compound & space group & theory & mean separation ⟨d⟩ between rhodium and its 6 closest neighbors [angstrom] \\
\hline
K$_2$Rh$_2$SeS$_3$ & Cm & HSE & 2.430 \\